F at the Ru(0001)/Si-terminated 3C-SiC(111) coincidence interface (preferred site, area per solute 0.76 nm², surface cell ratio 4:3, relative rotation 30°, residual SiC strain 1.4% / 1.4%) was studied in r2SCAN meta-GGA (remark: an idealized interface, with no sites tried inside the SiC), where its solute-to-nearest-Si distance for the F solute equals 1.65 Å, its F solute charge from Bader analysis equals -0.91 e and its atomic volume of the F solute (Voronoi) equals 15.1 Å3.